compound & space group & functional & result \\
\hline
BaSr3Ni4Si4 & I4mm & r2SCAN & density of states within about 0.4 eV of the Fermi level 0.649 states/eV per atom \\
Ca$_{2}$VO$_{4}$ & Fd$\bar{3}$m, #227 & PBEsol & density of states within about 0.4 eV of the Fermi level 0.428 states/eV per atom; spin polarisation near the Fermi level 95.29 %; largest spin moment on one atom 0.762 μB \\
Ge$_{2}$Sn$_{4}$SiC & Amm2, #38 & r2SCAN & density of states within about 0.4 eV of the Fermi level 0.188 states/eV per atom; highest zone-centre vibration of the computed cell 489.2 cm⁻¹ \\
TaW$_{4}$ & P$\bar{1}$, #2 & HSE12s+SOC & density of states within about 0.4 eV of the Fermi level 0.275 states/eV per atom \\